Computed values

Zr solute at the Σ5(310)[001] STGB in fcc Cu (one Cu atom replaced by solute per 0.81 nm² of GB, 1.1 Å from the boundary plane) was studied in r2SCAN meta-GGA (remark: this method missed its lab check), where its ΔE_seg (bulk Cu substitutional reference, negative = exothermic segregation) equals -0.26 eV.